compound  system  theory  remark  quadrupole coupling eQVzz/h of ²⁵Mg [MHz]  net spin on the atom (in its Voronoi cell) [electrons]
magnesium oxide  fluorine-on-oxygen substitution complexed with a hydrogen interstitial (F(O)–H(i)), charge +1, spin 1/2, about C3v symmetry, nucleus: Mg with 6 O at 2.08 to 2.12 Å, 3.59 Å from the atom with the most spin, mean of 6 alike  HSE06 hybrid DFT  this charge is never the stable one  0.66  0.003